First-principles data

GGA-PBE gives cubic LaAlO3 in Pm-3m an energy relative to the I4/mcm structure of 6.43 meV/atom. revPBE predicts that indium monosulfide (InS) in P63mc (remark: doubtful: it includes the strain energy of another functional's geometry) has an energy relative to the I4/mcm structure of 141.9 meV/atom. rSCAN gives thallium tetrafluoroaluminate (TlAlF4) in C2/c (remark: doubtful: it includes the strain energy of another functional's geometry) an energy relative to the I4/mcm structure of -4.52 meV/atom. SevenNet-0 (machine-learned potential) predicts that cubic strontium hafnate has an energy relative to the I4/mcm structure of 26.10 meV/atom. AM05 gives yttrium orthoaluminate (YAlO3) in R-3c (remark: doubtful: it includes the strain energy of another functional's geometry) an energy relative to the I4/mcm structure of -19.76 meV/atom. GGA-PBE predicts that orthorhombic perovskite magnesium titanate has an energy relative to the I4/mcm structure of -172.1 meV/atom. MACE-MPA-0 (machine-learned potential) predicts that CuAl2 in P4/mmm has an energy relative to the I4/mcm structure of 133.8 meV/atom. DFT-LDA predicts that MnSi2 in Fm-3m (remark: doubtful) has an energy relative to the I4/mcm structure of 210.9 meV/atom.